[MACE-MPA-0 (machine-learned potential)] GaAl2P2As (Imm2, no. 44), neutral antisite Al on the Ga sublattice (Al_Ga), 30-site supercell, all Δμ = 0 relative to the elemental phases: defect formation enthalpy ΔHf = -0.38 eV
[rev-vdW-DF2] MnFeTe2 (P-4m2, no. 115), 2D form, N = 2 layers: workfunction = 4.53 eV